compound & case & method & shortest bond length from Ru to the ligand's amine N [Å] & longest bond length from Ru to the ligand's amine N [Å] & Ru–OH₂ distance [Å] \\
\hline
[Ru(C2H8N2)2(H2O)2]³⁺ dissolved in water & octahedral, doublet, ligand bound by 4 amine N; ligand, in any protonation state: ethylenediamine & B3LYP-D4/C-PCM with no outer waters & 2.075 & 2.123 & 2.095 \\